Computed values

With r2SCAN, we obtain for AlGeNa [F4̄3m] a Poisson's ratio (Hill average) of 0.208, a longitudinal speed of sound in a polycrystal of 5.569 km/s, a transverse speed of sound in a polycrystal of 3.381 km/s and an elastic Debye temperature of 402.8 K.
Calculations on vanadium(II) fluoride [P4₂/mnm] ((001) biaxial strain, ε = -0.5%) with PBEsol yield a largest spin moment on one atom of 2.686 μB, an energy relative to the unstrained cell of 0.474 meV/atom and a mean in-plane stress, positive in tension of -0.764 GPa.
Calculations on ordered Hf₀.₇₅Zr₀.₂₅O₂ [P1] ((001) biaxial strain, ε = +0.75%) with MACE-MPA-0 (machine-learned potential) yield a volume of 11.5 Å³/atom.
Calculations on lutetium pyrosilicate [C2/m] with optB88-vdW yield a hole mass (harmonic mean over directions) of 2.683 m_e.